DFT results

| compound | symmetry | case | theory | result |
|---|---|---|---|---|
| Cd2ZnAs2 | I41/acd | - | r²SCAN+rVV10 | bulk elastic modulus 61 GPa |
| CuAu3Ga3AlTe8 | P-4 | - | r²SCAN+rVV10 | E_compound − E_competing phases 35 meV/atom |
| Li3MnAl3O8 | R-3m | - | r²SCAN+U | density 3.63 g/cm3 |
| Hg2GaC | P21/c | - | r²SCAN, from the Fermi surface | average Drude plasma frequency 3.76 eV |
| Gd2CuTiO6 | P21/c | - | r²SCAN+U | shear modulus G 80 GPa; elastic modulus (E) 207 GPa |
| Ca2Te5Cl2 | Cmcm | - | rev-vdW-DF2 | magnetization M 0.00 μB per atom |
| KBa3Ti2Ta2O12 | P-4m2 | - | DFT-r2SCAN | root mean square Fermi velocity 3.83 10⁵ m/s; Drude plasma frequency for E ∥ a 2.47 eV; b-axis plasma frequency 2.47 eV; c-axis plasma frequency 2.47 eV |
| sulvanite-type Cu3VTe4 | - | temperature: 300, bands: hse06, carriers: electrons, doping: 19 | perturbation theory (r²SCAN) | ε∞ used in AMSET 10.7 |
| Mo3O7F2 | Amm2 | - | DFT-PBEsol | cell volume per atom 14.0 Å^3/atom |
| BeXeF2 | C2221 | - | r²SCAN+rVV10 | magnetization M 0.00 μB per atom |
| ZrNbBeB3 | P3m1 | - | phonons alone in r²SCAN, at 300 K | electronic mean free path ℓ at T = 300 K calculated with r²SCAN 31.2 nm |
| CaMg2 | Fd-3m | - | DFT-r2SCAN | r2SCAN full-QHA average linear CTE at 300 K 21.2 10⁻⁶/K; proportion of the positive part of the thermal expansion coefficient α at 300 K cancelled by phonons with Grüneisen parameter γ < 0, from the r2SCAN functional 0.00 % |
| Ni5SnTe2 | I4/mmm | - | r²SCAN+rVV10 | cell volume per atom 16.8 Å^3/atom |
| FeNi2B3 | Cmcm | - | DFT-r2SCAN | shear modulus G 144 GPa; elastic modulus (E) 365 GPa |
| Ni3PdIn4 | P-6m2 | - | r²SCAN+rVV10 | bulk elastic modulus 121 GPa |
| YRuO4 | P21/c | - | DFT-r2SCAN | magnetization M 0.00 μB per atom |